Simulation summary

Within HSE06 (relaxed in HSE06), self-trapped holes (a peroxide at charge +2) in amorphous In-Ga oxide (In:Ga = 3:1) (on atoms within a few Å of an O site at the top of the valence band, originally bonded to In at 2.03 Å, In at 2.05 Å, In at 2.21 Å, Fermi level at the conduction band minimum, against the perfect film) (remark: a learned potential made the glass; not checked against measurements, and a related check on crystals missed; one site in one model) is found to have a formation energy (charge +2) of 2.41 eV.
Within r2SCAN+rVV10//rev-vdW-DF2, Zn(C2H5)/Cu(111) (remark: the same calculation in rev-vdW-DF2 missed its lab check) is found to have a formation energy (against Zn(s), CH4(g) and H2(g)) of 1.17 eV.
Within optB88-vdW//rev-vdW-DF2, Rh(hfac) adsorbed on Rh(111) (hfac: hexafluoroacetylacetonate) (remark: the same calculation in rev-vdW-DF2 missed its lab check) is found to have a formation energy (against Rh(s), H2O(g), CH4(g), HF(g) and H2(g)) of 9.31 eV.
Within DD-PBE0, amorphous gallium zinc oxide (1:2 Ga:Zn) with one O replaced by N (site: O, original bonds: Zn 1.96/1.97/1.99/2.00 Å, Fermi level: CBM, reference states: ½N2 and ½O2) (remark: a learned potential made the glass; not checked against measurements, and a related check on crystals missed; one site in one model) is found to have a formation energy (charge +1) of 7.35 eV and a formation energy (charge -1) of 3.31 eV.
Within r2SCAN+rVV10//rev-vdW-DF2, CH3C(CH)CH2* on the Si-terminated hexagonal MoSi2(10-11) surface (remark: the same calculation in rev-vdW-DF2 missed its lab check) is found to have a formation energy (against CH4(g) and H2(g)) of 3.00 eV.
CH2OH coadsorbed with EtCp on Ru(0001) (EtCp preadsorbed at 1.9 nm⁻²) (slab area 1.59 × 10⁻¹⁴ cm² per cell) was studied in rev-vdW-DF2 (remark: this method missed its lab check on clean surfaces), where its formation energy (against CH4(g), H2O(g) and H2(g)) equals 0.92 eV.
Within r²SCAN, substitutional F at the O site in a-InGaZnO with In:Ga:Zn = 1:1:2 (replacing O that had bonds to Ga (1.92 Å), Zn (1.94 and 2.03 Å) and In (2.20 Å), n-type limit (EF at CBM), ½F2 and ½O2 reservoirs) (remark: a learned potential made the glass; not checked against measurements; one site in one model) is found to have a formation energy (charge +1) of -0.87 eV.
N on O's site in amorphous InGaZnO4 (at an O site originally bonded to Ga at 1.85 Å, Zn at 2.05 Å, In at 2.16 Å, In at 2.55 Å, Fermi level at the conduction band minimum, against ½N2 and ½O2) was studied in DD-PBE0 (remark: a learned potential made the glass; not checked against measurements, and a related check on crystals missed; a single hole may be bound too weakly; one site in one model), where its formation energy (charge 0) equals 4.65 eV.